GeSi3C3Sn (Pmm2, No. 25) / rVV10 / average volume per atom 15.7 Å^3/atom
BaAgIn6 (P4/mmm, No. 123) / hybrid DFT (HSE06) / average volume per atom 28.0 Å^3/atom